Crystal	System	Method	Kinetic energy of the N along the normal (at 5.86 fs) [eV]	Kinetic energy of the N along the normal (at 13.96 fs) [eV]	Kinetic energy of the N along the normal (at 27.21 fs) [eV]	Kinetic energy of the N along the normal (at 44.06 fs) [eV]	Kinetic energy of the N along the normal (at 69.32 fs) [eV]
N/Mo(110) at a coverage of 7.2 atoms/nm²	recoil ejection of N from the surface, outermost N atom with 3 N-Mo bonds to the surface, 6.784 eV recoil along the outward surface normal, 0.84 nm² cell, 0 K, single trajectory	r2SCAN molecular dynamics	4.75	1.81	0.72	0.39	0.26